Simulation summary

| formula | space group | system | theory | remark | result |
|---|---|---|---|---|---|
| pentatitanium trisilicide (Ti$_{5}$Si$_{3}$) | P6$_{3}$/mcm | Cl interstitial defect, most favorable position, Cl 6-fold coordinated by Ti, with respect to Cl in gaseous Cl$_{2}$ | r²SCAN | not checked against measurements | solution energy E$_{sol}$ excluding zero-point energy -1.75 eV; zero-point-corrected energy of solution ΔE$_{sol}$ -1.71 eV |
| hydroxylated (101) surface of α-cristobalite SiO$_{2}$, 4.9 OH nm⁻², all single silanols | - | reaction O-WCl4* + H2O + H2O → O-WCl3(OH)* + HCl + H2O (co-reactant's ligand exchange; following O-H* + WCl5 → O-WCl4* + HCl; the grafted W is bonded to one O and one OH of the surface), 1.63 nm² supercell | RPBE//r²SCAN+rVV10 | r2SCAN+rVV10 missed its lab check on barriers; a higher saddle may lie on the way; a lower path may exist; the saddle may be that of another motion | forward reaction barrier from the adsorbed state 1.29 eV; E$_{TS}$ − E(separated reactants) -0.14 eV; E$_{a}$,rev (from an intermediate) 0.83 eV; effective energy barrier including the desorption step (largest climb from any state to any later state) 1.31 eV |
| bare Ir(111) slab | - | I atom (bonded to H, and to Ir of the surface) of intact adsorbed HI, coverage = 0.98/nm2 | r²SCAN ΔSCF on r²SCAN+rVV10 geometries | not checked against measurements; at best metastable, as a reacted form is lower | I 3d5/2 binding energy shift relative to I bonded to H in gas-phase HI (work function of the adsorbate-free surface added) -1.23 eV; I 3d5/2 BE shift, initial-state part (adsorbate-free surface WF added, reference: I bonded to H in gas-phase HI) 2.24 eV; I 3d5/2 BE shift due to final-state effects, referenced to I bound to H in HI vapor (WF of the adsorbate-free surface added to the BE) -3.47 eV |
| H interstitial near where SiO$_{2}$ meets the (1-100) face of GaN | - | within amorphous SiO$_{2}$, 0.9 Å off interface 2, attached to 1 O in charge state q = +1, to 1 Si in charge state q = -1 | HSE | one site in one model | total spin magnetic moment (q = +1) 0.00 Bohr magnetons; shortest interatomic distance from the H atom to a bonded neighbour, O, charge state +1 1.045 Å; IAO charge of the H atom, charge state +1 0.39 e |
| tantalum carbide (TaC) | Fm-3m | P$_{i}$ diffusion, P on the C sublattice in equilibrium, displaced C ejected, ambient 1 bar of P2, dilute-limit, compound formation neglected | PBEsol + harmonic transition-state theory on rescaled r²SCAN geometries and vibrations | not checked against measurements; the small cell strains the interstitial, raising its energy; the small cell strains the saddle, raising its energy; reaching this path from the most stable site may cost more | common logarithm of the permeability coefficient in atoms per metre per second at 100 °C -100.7; common logarithm of the permeability coefficient in atoms per metre per second at 400 °C -48.1; common logarithm of the permeability coefficient in atoms per metre per second at 800 °C -23.7 |
| hydroxylated (001) surface of monoclinic HfO$_{2}$ with 7.6 bridging OH groups per nm² | - | band of the Mo-O stretch of O bonded to Mo (one mode per cell) at the reacting site after the step O-H* + MoO2Cl2 → O-MoO2Cl* + HCl, 1.1 nm² surface cell | GGA-PBEsol | such values missed their lab check in r2SCAN+rVV10; the product may have lower forms | vibrational frequency in the harmonic approximation 977 cm⁻¹ |
| the gas-phase protolysis ReF6 + CH3OH → Re(CH3O)F5 + HF | - | - | r²SCAN-D4//ωB97X-D3(BJ) | the same calculation in ωB97M-V missed its lab check on activation energies; strong spin-orbit coupling is left out | activation enthalpy at 298 K relative to the separated reactants on the doublet surface 21.9 kJ mol⁻¹ |
| a free-standing (0001) film of 6 cation layers cut from hexagonal (P-3m1) La2O3 | - | indexed on a 3.9 × 3.9 × 6.1 Å cell, 2×2 cell, bare, doped with 1 Hf for La and 1 N for O per 53 Å² cell, dopants in the second cation layer | one-shot HSE06 on r²SCAN+rVV10 orbitals and geometries | not checked against measurements | solution energy (taking up monoclinic HfO2 and NH3 and giving off hexagonal La2O3 and H2O) 3.198 eV per Hf |
| SnSSe-on-PtSe$_{2}$ bilayer, AbC AbC stacked, with the SnSSe layer ordered Se-Sn-S upward | - | stacking order: bottom → top, anions: uppercase, in-plane lattices: strained to match | optB86b-vdW | not checked against measurements | vacuum-aligned VBM (upper-side vacuum) -5.882 eV; conduction band minimum relative to the top vacuum level -5.525 eV |
| Ge at the symmetric Σ7 [-111] tilt grain boundary on the (321) plane in bcc Mo | - | lowest-energy interstitial site, one solute atom per 0.93 nm² | r²SCAN | this method missed its lab check | impurity segregation energy with respect to the substitutional position in bulk Mo (negative = attractive) 0.15 eV |
| additional Cl atom in a-Ti$_{42}$C$_{17}$N$_{41}$ | - | in one cell, at the highest saddle of the easiest endless path, with nearby atoms Ti 2.21, Ti 2.30, Ti 2.33, C 2.36 Å away, without zero-point energy | r²SCAN | not checked against measurements; an unconverged hop may be higher; for H in metallic glasses such barriers are mostly above the measured ones; a learned potential made the glass | per-atom permeation barrier relative to gaseous Cl$_{2}$ 2.70 eV |
| β-Si$_{3}$N$_{4}$(0001) with 6.0 NH$_{2}$/nm² and 6.0 NH/nm² | - | band of the Si-N stretch of NH2 bonded to Hf and Si (one mode per cell) at the reacting site after the step N-Hf(NH2)(NMe2)2* + NH3 → N-Hf(NH2)2(NMe2)* + HNMe2 (earlier: Hf(NMe2)4 binds at N-H and loses NMe2 as HNMe2, then NH3 replaces the grafted group's NMe2 with NH2, releasing HNMe2), 1.5 nm² surface cell | r²SCAN+rVV10 | not checked against measurements; the product may have lower forms | IR intensity per cell with the field normal to the surface 53 km/mol |
| tantalum disilicide (TaSi$_{2}$) | P6$_{2}$22 | Cr atom occupying a Si lattice site, rich limits from the elemental reference phases or the onset of spontaneous vacancy formation, neglecting secondary compound phases | r²SCAN | not checked against measurements | Cr impurity formation energy in the Ta-rich limit, referenced to bulk Cr 0.87 eV; Cr impurity formation energy in the Si-rich limit, referenced to bulk Cr 1.56 eV |
| Ti replacing Al in the TiN(001) / a-Al$_{2}$O$_{3}$ / TiN(001) stack with 5.2 O atoms per nm² in excess | - | 4-fold O-coordinated site in a-Al$_{2}$O$_{3}$, 9.4 Å from the electrode's outermost plane at interface 1, 8.6×10¹³ cm⁻² | LAK | one site in one model | q at E$_{F}$ of the electrode 1 e; Bader electrons gained by the electrode from the defect 0.38; Bader effective charge of the Ti atom (negative = electrons gained) 2.35 e |
| amorphous Ga-Zn-O with Ga:Zn = 1:5 | - | Zn atom (bonded to 4 O; 3.85 Å from the defect) at an O vacancy (charge 0; the missing O was bonded to 4 Zn; nearest metals Zn at 1.6 Å, Zn at 1.7 Å, Zn at 1.9 Å, Zn at 2.4 Å and Zn at 3.1 Å) | r²SCAN | such values missed their lab check; a learned potential made the glass | zinc-67 quadrupolar coupling C_Q -13.5 MHz; quadrupolar asymmetry 0.66 |
| amorphous oxide with a metal composition of In:Ga:Zn = 2:3:1 | - | O atom (neighbours Ga at 1.87 Å (which has 4 O), Ga at 1.91 Å (3 O), In at 2.24 Å (6 O); 5.46 Å from the defect) at an O vacancy holding one H (charge 0; as H on metal; the missing O was bonded to 1 In, 2 Ga and 1 Zn; nearest metals Ga at 1.8 Å, Ga at 2.2 Å, In at 2.4 Å, Zn at 2.9 Å and Ga at 3.6 Å) | r²SCAN | not checked against measurements; a learned potential made the glass; it may ionize in a larger cell; this form is never the stable one in HSE06 | ¹⁷O isotropic hfcc -84.0 MHz; smallest-magnitude principal value of the ¹⁷O hyperfine tensor -76.0 MHz; intermediate-magnitude ¹⁷O A-tensor principal component -77.0 MHz; principal ¹⁷O HFCC (largest in magnitude) -99.0 MHz |
| wurtzite gallium nitride | - | defect pair of a P atom occupying a N lattice site and a B atom occupying a Ga lattice site, charge 0, Cs symmetry, local vibrational mode: the highest of 7 | HSE06 at r²SCAN's lattice | - | vibrational frequency in the harmonic approximation 858 cm⁻¹ |
| hydrogen-terminated silicon (100)-(2×1) with one hydrogen atom at each end of every dimer | - | band of the torsion of CH3 bonded to C (mixed with the skeletal bend at N bonded to two C and Hf; 2 modes per cell) at the reacting site after the step Si-H* + Hf(NEt2)4 → Si-Hf(NEt2)3* + HNEt2, 1.2 nm² surface cell | GGA-PBEsol | the product may have lower forms; less sure, as it couples to atoms that were held | harmonic vibrational frequency (intensity-weighted average) 294 cm⁻¹ |
| AlH(CH$_{3}$)$_{2}$(a) → Al(CH$_{3}$)$_{2}$(a) + H(a) on Al-terminated Al$_{3}$Ti(110) predosed to a coverage of 6.4 I atoms/nm² | - | supercell area of 1.4 nm² | RPBE//rev-vdW-DF2 | the layer has a lower arrangement that the search missed; the barrier may be far too high, as the path may not begin at the reactant's lowest pose; counts from the reactant's rearranged layer; the top may be too high, as its layer is in a higher form than the reactant's; any barrier to entering the layer is left out | E$_{a}$,app (from the gas-phase reactant) 0.55 eV |
| reaction CHCCHC* → 2 CHC* on Ni/Si-terminated NiSi(010) (axes b < a < c) | - | - | harmonic transition-state theory on optB88-vdW//rev-vdW-DF2 | the same calculation in rev-vdW-DF2 missed its lab check on barriers; the surface itself rearranges | lg(k$_{fwd}$/s⁻¹) at 200 °C 0.8; lg(k$_{fwd}$/s⁻¹) at 300 °C 3.1; lg(k$_{fwd}$/s⁻¹) at 400 °C 4.7; log10 of the site-normalized backward rate constant in s⁻¹ at unit coverages, 300 °C 5.1 |
| gaseous SnH3(hmds) | - | name: (bis(trimethylsilyl)amido)trihydridotin | binary-encounter-Bethe (BEB) theory on Hartree-Fock orbitals with an ωB97M-V threshold | this method missed its lab check | maximum total electron-impact ionization cross section 30.0 Å² |
| Si-N cleavage reaction in the SiN_x wet etch by aqueous H$_{3}$PO$_{4}$ (model cluster SiF$_{3}$-NHSiH$_{3}$) | - | 2 additional explicit H₂O, etchant at 1 mol L⁻¹, associative reaction path | LC-ωPBE-D3(BJ)/SMD//B3LYP-D4 | this method missed its lab check; rough, as its top isn't a saddle; ωB97M-V's Si-N barriers are far below those from measured etch rates | Gibbs free energy barrier at 25 °C (largest rise from the reactants or any preceding minimum, including off-path minima) 53.1 kJ mol⁻¹; log10 of the Eyring rate constant per bond (s⁻¹) at 25 °C and 1 M etchant 3.5 |
| interstitial O near the interface of Al2O3 on Ge(001) | - | 1.5 Å into the Ge from interface 2, the lower (001) face of Ge against Al2O3, bonded to 2 Ge at charge 0, bonded to 1 Al + 2 Ge at charge -2 | r²SCAN | one site in one model; not converged with the cell's size; the same calculation in HSE06 missed its lab check | effective U for charge state -1 -0.58 eV |
| zircon (ZrSiO$_{4}$) | - | defect pair of a P atom occupying a Si lattice site and an Al atom occupying a Si lattice site, ground-state structure at each charge state q | HSE | the pair may not be bound; not checked against measurements | lowest principal value of the elastic dipole tensor for q = -2, E$_{F}$ = E$_{VBM}$ (positive = expansive) 11.5 eV; second-largest principal value of the elastic dipole tensor P$_{ij}$ at q = -2 with the Fermi level at the valence band edge (positive sign for expansion) 13.7 eV; largest principal value of the elastic dipole tensor in charge state -2 with the Fermi level at the VBM (positive for lattice expansion) 28.2 eV |